DFT results

Ni9AlB8 (001) surface (Cmcm), outermost layer Ni2B, subsurface Ni and, on the other side, outermost layer Ni2AlB2, subsurface Ni2B by r2SCAN → surface energy averaged over both terminations 2.19 J/m^2, mean tensile surface stress averaged over in-plane directions 2.8 N/m